Ga₄NP₂Sb (space group P3m1, No. 156) was studied in DFT (r2SCAN), where its formation energy equals -0.17 eV per atom.